Simulation summary

Crystal  Symmetry  Method  E_form [eV atom⁻¹]
tetragonal RbTlH2F4  #97  DFT (r2SCAN)  -2.1